First-principles data

crystal  case  method  remark  direct multiphonon capture cross-section at 300 K (electron capture at charge +1) [cm²]  direct multiphonon capture cross-section at 150 K (electron capture at charge +1) [cm²]  direct multiphonon capture cross-section at 450 K (electron capture at charge +1) [cm²]  direct multiphonon capture coefficient at 300 K (electron capture at charge +1) [cm³/s]  activation energy of the capture cross-section near 300 K (electron capture at charge +1) [eV]
β-Ga2O3  nearest-neighbor Va_O–Ti_Ga pair, Ga site: 6-fold O coordination, mean distance 2.00 Å, O site: 3-fold Ga coordination, mean distance 1.87 Å, net moment 0 μB (q = +1) and 1 μB (q = 0)  HSE06 + one-dimensional multiphonon theory  the pair isn't bound at some charges; such values missed their lab check badly, and real capture can be far faster  2.7e-14  5.6e-14  1.7e-14  6e-07  -0.03